Computed values

crystal & space group & case & functional & remark & result \\
\hline
gas-phase dissociative electron attachment e⁻ + ZrCl3(NEt2) → ZrCl3 + NEt2⁻ & - & - & ωB97M-V//ωB97X-D3(BJ) & not checked against measurements & thermochemical threshold energy at 0 K 3.18 eV \\
amorphous Ga-Zn-O with Ga:Zn = 1:1 & - & O atom (bonded to 3 Ga; 2.78 Å from the defect) at interstitial H (charge +1; as a hydroxyl; nearest metals Ga at 2.4 Å, Ga at 2.5 Å, Ga at 2.5 Å, Zn at 2.6 Å and Zn at 2.7 Å) & r²SCAN & not checked against measurements; a learned potential made the glass; without the cell's charged background, about 0.2 eV higher per unit of positive charge; with the core hole its sign may differ & initial-state O 1s binding-energy shift (relative to its element's mean in the defect-free film) 0.57 eV; initial-state O 1s binding-energy shift (relative to the same atom without the defect) 0.29 eV \\
Ca-doped polar orthorhombic ZrO2 (Pca2₁) with Ca on 3.12% of cation sites and charge-compensating vacancies on 1.56% of O sites & - & film orientation (111), biaxial strain +3%, one Zr31CaO63 SQS, switching path: uniform, via tetragonal & HSE06 on r2SCAN+rVV10 geometries & not checked against measurements; the tetragonal structure is distorted; the reversed state isn't stable & barrier to reach the tetragonal phase 10.1 meV per formula unit \\
ZrCu2Zn & Fm-3m & at the r2SCAN equilibrium geometry & r²SCAN & - & ballistic conductance per area (across the (001) plane) 0.473 ×10¹⁵ S/m²; ballistic conductance per area (across the (110) plane) 0.497 ×10¹⁵ S/m²; ballistic conductance per area (across the (111) plane) 0.513 ×10¹⁵ S/m² \\